Crystal & Symmetry & System & Method & Result \\
\hline
orthorhombic Ga$_{2}$S$_{2}$Se (1 0 0) & Imm2 & 7.5 Å thick layer & HSE06@PBE & CBM depth below vacuum 3.64 eV \\
orthorhombic InB$_{2}$P$_{3}$ (1 0 0) & Imm2 & 6.8 Å thick layer & LDA & calculated energy gap 0.67 eV \\